DFT results

Crystal	Space group	System	Theory	Remark	Result
FePtCu	Imm2	120-degree spiral spin configuration	AM05	-	density of states within about 0.4 eV of the Fermi energy 0.926 states/eV per atom; maximum atom-resolved spin moment 2.802 Bohr magnetons; total energy with respect to the ferromagnetically initialised state 168.0 meV per Fe atom
Co6NiTa2V2	P3m1	-	r²SCAN+rVV10	-	density of states within about 0.4 eV of the Fermi energy 0.855 states/eV per atom
Hf3Sn	P63/mmc	-	MACE-MPA-0 (machine-learned potential)	doubtful: the cell is unstable against strain in DFT	second-order elastic constant C44 36.81 GPa; Hill-averaged Poisson ratio 0.373; longitudinal wave velocity of the polycrystalline aggregate 3.526 km s⁻¹; polycrystalline shear wave velocity 1.585 km s⁻¹; θD^el 190.9 K
Ti4PtSe10	P-3m1	-	r²SCAN+D3(BJ)	-	enthalpy of formation -1.13 eV/atom
Cs6AgAuS2	P-6m2	-	r2SCAN	-	calculated bandgap energy 1.95 eV
RbInBiH	P3m1	-	MACE-MPA-0 (machine-learned potential)	-	Hill-averaged shear modulus GH 9.52 GPa; Young's modulus E in the Hill approximation 24.62 GPa; second-order elastic constant C11 40.29 GPa; second-order elastic constant C12 17.92 GPa; second-order elastic constant C13 13.30 GPa; second-order elastic constant C33 21.10 GPa
CaLaAg	I4mm	keeping the CaLaZn lattice	WC	-	density of states within about 0.2 eV of the Fermi energy 1.240 states/eV per atom; average Fermi velocity 2.953 10⁵ m/s
MnPt7	I4/mmm	+0.75% uniaxial strain along [001]	PBEsol	-	density of states within about 0.4 eV of the Fermi energy 1.133 states/eV per atom; maximum atom-resolved spin moment 3.830 Bohr magnetons
Fe3Ni	Immm	2 GPa	r2SCAN	-	magnetization M 2.25 μ_B/atom
Li2RhGa	F-43m	+2.4% biaxial strain in the (001) plane	PBEsol	-	density of states within about 0.2 eV of the Fermi energy 0.337 states/eV per atom; average Fermi velocity 7.493 10⁵ m/s; mean in-plane stress σ∥ (positive = tensile) 2.411 GPa
Ba2Au3In4Ga	P-4m2	biaxially strained by -1.5% in the (100) plane, cell otherwise fixed	r2SCAN	-	⟨dNN⟩ 2.909 Å; d_min(In–first shell) 2.707 Å; d_max from In to its first coordination shell 2.803 Å
In2CaGe	Fm-3m	keeping the Li2CaGe lattice	HSE06	-	calculated bandgap energy 0.00 eV
PuIn2	P6/mmm	-	HISS	not the ground state	density of states within about 0.2 eV of the Fermi energy 0.434 states/eV per atom; spin polarisation near the Fermi level 0.19 %; maximum atom-resolved spin moment 5.118 Bohr magnetons
Ba6AlSbP	P-6	-	PET-OMat-S (machine-learned potential)	without LO-TO splitting	ω_max(Γ) 179 cm^-1
TiPdNi2Ge2	P4mm	-	HSE06	-	lowest Γ-point phonon frequency excluding acoustic modes (imaginary reported as negative) 76.01 cm^-1
InB2N2Sb	P3m1	-	MS-B86bl	-	density of states within about 0.2 eV of the Fermi energy 0.146 states/eV per atom
Cs2AuAs	Cmcm	on the lattice of Cs2AuSb	GW (G₀W₀@PBEsol)	-	calculated bandgap energy 1.29 eV
AgHBr2	I4/mcm	-	WC	-	atomic volume 19.6 Å³ per atom
chalcopyrite LiAlTe2	-	keeping the LiGaTe2 lattice	PBEsol	-	ε(0) 8.3
Pt7In3	C2/m	-	r2SCAN	-	d_min(In–first shell) 2.760 Å; d_max from In to its first coordination shell 3.122 Å
La2AsN	P4/mmm	-	PBEsol	-	calculated bandgap energy 0.00 eV
Hf2ZrMoO8	P-42m	-	r2SCAN	-	ρ 8.618 g cm⁻³; ⟨dNN⟩ 2.052 Å; lattice parameter along the a axis 5.051 Å; unit-cell parameter c 5.077 Å; average of the 4 shortest interatomic distances from the Mo site 1.973 Å
Na2ZnSiTe4	I-4	2 GPa	rev-vdW-DF2+U	-	hole conductivity effective mass (directional harmonic mean) 0.378 m₀
BaGeAs2O8	C2/m	-	AM05	doubtful: it includes the strain energy of another functional's geometry	enthalpy of formation -1.64 eV/atom